DFT results

HISS run on •Si≡Si3 defect near the HfO2/Si(001) interface, 0.7 Å into the Si from interface 2, the lower (001) face of Si against HfO2, total charge -1, reaction: Si-H → bare Si + H in a nearby bond (remark: one path at one site in one model; the same calculation in HSE06 missed its lab check) finished: energy of the transition state relative to the neutral passivated site alone and an electron at the conduction edge of Si = 1.97 eV